Computed values

crystal  method  remark  result
c-[C(C(CH2)2)CH(O)CHC(CH)CHCH]* + O* → c-[C(C(CH2)2)CH(O)CHC(C)CHCH]* + OH* on Ru(0001)  harmonic transition-state theory on r2SCAN+rVV10//rev-vdW-DF2  the same calculation in rev-vdW-DF2 missed its lab check on barriers  200 °C forward rate constant per site at unit coverages, log10(k/s⁻¹) -2.1; 300 °C forward rate constant per site at unit coverages, log10(k/s⁻¹) 0.6; 400 °C forward rate constant per site at unit coverages, log10(k/s⁻¹) 2.5; base-10 logarithm of the per-site reverse rate constant in s⁻¹ at 300 °C and unit coverages 4.7
dissociation of adsorbed Al(C2H5)F2 into adsorbed AlF2 and C2H5 on the Al-terminated Al3Ti(110) surface  harmonic transition-state theory on RPBE//rev-vdW-DF2  -  log10 of the rate constant of the forward reaction in s⁻¹ at 200 °C 6.9; log10 of the rate constant of the forward reaction in s⁻¹ at 300 °C 7.9; log10 of the rate constant of the forward reaction in s⁻¹ at 400 °C 8.6; base-10 logarithm of the per-site reverse rate constant in s⁻¹ at 300 °C and unit coverages 10.7; base-10 logarithm of the reactive sticking coefficient at 300 °C -0.6
the reaction AlHCl* → AlH* + Cl* on Al/Sc-terminated Al3Sc(111)  harmonic transition-state theory on optB88-vdW//rev-vdW-DF2  the same calculation in rev-vdW-DF2 missed its lab check on barriers  log10 of the rate constant of the forward reaction in s⁻¹ at 200 °C 9.9; log10 of the rate constant of the forward reaction in s⁻¹ at 300 °C 10.4; log10 of the rate constant of the forward reaction in s⁻¹ at 400 °C 10.8; base-10 logarithm of the per-site reverse rate constant in s⁻¹ at 300 °C and unit coverages 10.8
surface reaction C2H5(ads) → C2H4(ads) + H(ads) on ScSi(010) with mixed Sc/Si termination (c < a < b)  harmonic transition-state theory on RPBE//rev-vdW-DF2  -  log10 of the rate constant of the forward reaction in s⁻¹ at 200 °C 6.0; log10 of the rate constant of the forward reaction in s⁻¹ at 300 °C 7.3; log10 of the rate constant of the forward reaction in s⁻¹ at 400 °C 8.2; base-10 logarithm of the per-site reverse rate constant in s⁻¹ at 300 °C and unit coverages 9.4